DFT results

Sr2Ag4ZnAl3 [P-4m2], neutral Sr vacancy, 40-atom cell, from the pure elements by HSE06 (remark: doubtful: it includes the strain energy of another functional's geometry) -> energy of formation 3.07 eV